Computed values

- amorphous InGaZnO4, reaction Ga-O + H2 → Ga-H + H-O of one molecule with one Ga-O bond, at one 1.89 Å bond picked for a low transition state, with the attacked Ga bonded to 5 O, and the leaving O to 2 Ga and 1 Zn at angles of 96° and 149° to the bond, in the product: r²SCAN+rVV10 (remark: a learned potential made the glass; other bonds change too; reducing the cations instead may be far more favourable; the attacked bond doesn't fully break) net atomic charge on the attacked Ga (Bader) 1.92 e, Bader effective charge of the departing O atom -1.33 e, Bader charge on the attacking H atom of the molecule -0.45 e, Bader effective charge of the H atom that undergoes transfer 0.65 e